First-principles data

When Zr2TiInN (P4/mmm, No. 123) is calculated with r²SCAN, the interband ε2 (3 eV) is 15 and the interband ε2 (5 eV) is 7.5. When Nd3Tl (Pm-3m, No. 221) is calculated with r²SCAN, the plasma frequency is 3.01 eV, the rms Fermi velocity is 3.46 ×10⁵ m/s, the resistivity times mean free path is 20.5 ×10⁻¹⁶ Ω m² and the spin polarisation of current is 7 %.